Computed values

At the GLLB-SC level, monoclinic Sc2Sb2S3Te3 (Cm) shows a calculated min. direct gap of 1.435 eV.
At the HSE06@PBE level, the (001) surface plane of monoclinic ordered Ge0.5Sn0.5O2 (P2_1/c) (10.3 Å slab) shows a calculated min. direct gap of 2.684 eV.